Computed values

Compound; System; Method; Remark; Calculated Eg between filled and empty bands (doped supercell, sampled k-points) [eV]
cubic SrTiO3 (Pm-3m) with Sn on 6.25% of the Ti sites (1.0×10²¹ cm⁻³); periodic array of neutral dopants, at the undoped r2SCAN lattice, no spin-orbit coupling; TASK on r2SCAN geometries; "not checked against measurements; forms that distort the whole host were lower"; 2.780